First-principles data

Q: What does DD-PBE0 on HSE06 geometries give for Os on Al's site in wurtzite AlN in P63mc (charge 0, spin 1/2, about Cs symmetry, nucleus: Al with 4 N at 1.89 to 1.92 Å, 3.3 Å from the atom with the most spin, mean of 2 alike) (remark: the isotropic part lacks core polarization)?
A: The isotropic ²⁷Al hyperfine coupling a is 3.82 MHz and the axial ²⁷Al hyperfine coupling b (A∥ = a + 2b) is 0.53 MHz.